| compound | symmetry | case | theory | remark | result |
|---|---|---|---|---|---|
| monoclinic InGaZnO4 (indium gallium zinc oxide) | P2/m, no. 10 | Al_Ga–Mg_Zn center, Ga and Zn ordered in rows, charge 0, atom: Mg with 5 O at 1.97 to 2.20 Å, part of the defect | r²SCAN ΔSCF | such values missed their lab check, which had only other elements; the frozen core may make Mg's shifts 10 to 20% too large | Mg 2p core-level shift with respect to Mg_Zn in the 0 charge state 0.03 eV; initial-state component of the Mg 2p XPS chemical shift, referenced to magnesium substituting for zinc in the 0 charge state 0.02 eV; final-state contribution to the Mg 2p core-level shift relative to Mg on the Zn site in charge state 0 0.01 eV |
| OH-terminated α-Al2O3(0001) with 15.3 bridging OH nm⁻² | - | band of the symmetric Mo-F stretch of F bonded to Mo (mixed with the bend of OH bonded to two Al; one mode per cell) at the reacting site after the step O-H* + O-MoF5* → (O)2MoF4* + HF (earlier: MoF6 binds at O-H and loses F as HF), A_cell = 1.4 nm² | GGA-PBEsol | such values missed their lab check in r2SCAN+rVV10; the product may have lower forms; less sure, as it couples to atoms that were held | harmonic vibrational frequency 605 cm-1 |
| Sn interstitial in hydrogenated amorphous silicon nitride (a-SiN:H, 20 at.% H) | - | electron chemical potential at midgap | PBEsol on r²SCAN geometries | not checked against measurements; the glass is a bond-switching model; no lower charge was tried; the guest binds to a flaw of the glass in some cells | thermodynamically stable charge state 0.00 e |
| amorphous SiO2 with 4.1 OH per 100 Å² of surface | - | reaction O-H* + Hf(NMe2)4 → O-Hf(NMe2)3* + HNMe2 (Hf(NMe2)4 = tetrakis(dimethylamido)hafnium) at a full inhibitor layer of trimethoxy(phenyl)silane (bound by SiPh(OMe)3 + H* → SiC8H11O2* + CH4O; 2.1 per nm²), slab cell with a surface area of 1.45 nm² | HSE06-D3(BJ)//r²SCAN+rVV10 | not checked against measurements; one patch of a glass that a learned potential made; the slab has a lower form; the top may be a constrained point on the way into the layer | energy of the transition state with respect to the separated reactants -0.03 eV; activation barrier from the adsorbed state 0.88 eV |